First-principles data

| Formula | Symmetry | System | expt. | Method | Remark | Result |
|---|---|---|---|---|---|---|
| tetragonal CaLa2InO | P4/mmm | neutral calcium antisite on the lanthanum site, 30-atom cell | - | r²SCAN | - | mean outward shift of the defect site's first shell of neighbours -0.097 Å; largest shift of a host atom 0.097 Å |
| trigonal HfCu8In3 | P3m1 | neutral copper vacancy (site 1 of 4), 36-atom cell | - | r²SCAN | - | density of states within about 0.4 eV of the Fermi level 0.321 states/eV per atom |
| trigonal Hf10Ga6C | P-31m | neutral hafnium vacancy (site 3 of 3), 34-atom cell, from the pure elements | - | GGA-PBEsol | - | formation energy 4.41 eV |
| tetragonal Sr2HfSnO6(100) surface | I4/m | 8.5 Å film | - | PBE0@PBE | - | calculated smallest direct gap 4.983 eV |
| Hf2TaC2N | P3m1 | (11-20) surface, 9.6 Å film | - | HSE | - | density of states within about 0.2 eV of the Fermi level 0.249 states/eV per atom |
| cotunnite-type manganese(II) fluoride | Pnma | - | MnF2 (rutile, P42/mnm): band gap 9.0 eV | r2SCAN+rVV10 | not the ground state | calculated band gap 2.87 eV |
| CoPdNi4 | P3m1 | (11-20) surface, 3.8 Å film | - | AM05 | - | magnetic moment 0.87 μB/atom |
| Ti2CN | P-1 | neutral C vacancy (site 1 of 2), 24-atom cell | - | DFT-LDA | - | density of states within about 0.4 eV of the Fermi level 0.352 states/eV per atom |
| Hf2ZrNi | Pnma | (001) surface, 8.6 Å film | - | GGA-PBEsol | - | work function 3.68 eV |
| tetragonal Fe4S2TeSe | P4mm | - | - | r2SCAN-L | - | density of states within about 0.4 eV of the Fermi level 0.726 states/eV per atom |
| trigonal Cs2PbF6 | P-3m1 | - | - | DFT-LDA | - | electron effective mass 1.04 m_e |
| orthorhombic AtBr2Cl | Cmc21 | - | - | rVV10 | - | density 5.013 g/cm³; mean distance to the nearest neighbour 2.687 Å; lattice constant a 6.777 Å; lattice constant b 9.563 Å; lattice constant c 8.285 Å; mean distance from Cl to its nearest neighbour 2.582 Å |
| trigonal Zr3NiAuCuAl3 | P3 | neutral aluminum vacancy, 27-atom cell | - | r²SCAN | - | mean outward shift of the defect site's first shell of neighbours 0.000 Å; largest shift of a host atom 0.071 Å |
| hexagonal Mg5Cu(10-10) surface | P-62m | 13.8 Å film | - | TM | doubtful | density of states within about 0.2 eV of the Fermi level 0.425 states/eV per atom |
| monoclinic PdAgCu4Sn2 | Pm | neutral tin vacancy (site 2 of 2), 32-atom cell | - | r²SCAN | - | density of states within about 0.4 eV of the Fermi level 0.312 states/eV per atom |
| orthorhombic Mn3Ru2CoAs3(010) surface | Amm2 | 11.0 Å film | - | MACE-MPA-0 (machine-learned potential) | - | surface energy 1.29 J/m2 |